DFT results

r2SCAN meta-GGA predicts that Y₈ThC₂N₄F₆ (C2/m) has a calculated band gap E_g of 0.00 eV. HSE06 hybrid DFT gives B2S3 (Cc) a calculated band gap E_g of 3.02 eV. In the lab, B2S3 (phase not stated) shows a band gap of 3.7 eV. HSE06 hybrid DFT predicts that AlGeTe (R3̄m) has a calculated band gap E_g of 1.14 eV. HSE06 hybrid DFT predicts that KBa₂MgMn₄As₅ (P4mm) has a calculated band gap E_g of 1.05 eV. r2SCAN+rVV10 predicts that Y₃NTe₃ (P2₁/c) has a calculated band gap E_g of 1.44 eV. HSE06 hybrid DFT gives LiTa₅O₁₃ (Pmc2₁) a calculated band gap E_g of 3.93 eV. HSE06 hybrid DFT gives Ba3Sc2W2O12 (Pn-3m) a calculated band gap E_g of 3.66 eV. r2SCANh gives Ca8PtGe15O40 (Cm) a calculated band gap E_g of 2.69 eV. DD-r2SCANH with spin-orbit coupling gives BaMgTe2 (R-3m) a calculated band gap E_g of 2.29 eV. HSE06 hybrid DFT gives BaZnSiO4 (P63) a calculated band gap E_g of 5.47 eV. HSE06 hybrid DFT predicts that silicon carbide (SiC) (Cmc2₁) has a calculated band gap E_g of 3.21 eV. In the lab, SiC (3C) shows a band gap of 2.3 eV (indirect; same value listed for 0 K and room temperature). r2SCAN meta-GGA predicts that Th₂MnIr₂ (Immm) has a calculated band gap E_g of 0.00 eV. HSE06 hybrid DFT gives Rb₃As₂Br₉ (P3̄m1) a calculated band gap E_g of 2.44 eV. HSE06 hybrid DFT predicts that NaCu5S3 (P6322) has a calculated band gap E_g of 0.00 eV. In the lab, it shows an optical gap of 0.49 eV (hydrothermally synthesised, diffuse reflectance). GGA-PBEsol predicts that MgTi₆Ru₆Al₂Bi₂ (I4̄m2) has a calculated band gap E_g of 0.00 eV. r2SCANh gives Zn₈Al₇GeSiP₇S₈ (R3m) a calculated band gap E_g of 1.12 eV.